First-principles data

Crystal  Space group  Case  Method  Remark  Average electron effective mass [m_0]
Ti2Si3C5  R3m, rhombohedral  -0.8% uniaxial strain along [1-100]  r2SCAN  doubtful  0.75
tin oxide (SnO)  Cmc21, orthorhombic  -  SCAN  -  0.28
lanthanum niobium oxide (LaNbO4)  P-4m2, tetragonal  -  PBEsol  doubtful  0.65
sodium lanthanum hafnium oxide (NaLaHf2O6)  Amm2, orthorhombic  -  PBEsol  -  0.82